Simulation summary

Crystal & Symmetry & Case & Theory & Remark & ΔE$_{sub}$ [eV] \\
\hline
Li-Mg compound LiMg$_7$ & No. 187 & Si replacing Mg (site 1 of 4), site fraction 1/28 & PBEsol & doubtful & 0.3 \\